| Crystal | Symmetry | Case | Method | Result |
|---|---|---|---|---|
| (010) SnCuAuAg surface | #11 | thickness t = 9.0 Å | r2SCAN meta-GGA | mean distance to the nearest neighbour 2.690 Å; distance between the film's outermost nuclei 7.013 Å; shortest distance between two atoms 2.655 Å |
| orthorhombic Sb2Se3 | Pnma | Cl substituting for Se (3-fold site), 1 in 24 | r2SCAN+D3(BJ) | lattice constant a 11.92 Å; lattice constant b 4.038 Å; lattice constant c 11.53 Å; mean distance from the doped site to its 3 nearest neighbours 2.907 Å; change in volume per atom 0.509 % |
| CoBr2 | P-3m1 | sheet, 4 layers | rVV10 | cleavage energy 0.3 J/m2 |
| NiPtCo2 | #139 | - | GGA-PBEsol | longitudinal speed of sound in a polycrystal 5.481 km/s; transverse speed of sound in a polycrystal 2.950 km/s; elastic Debye temperature 431.8 K |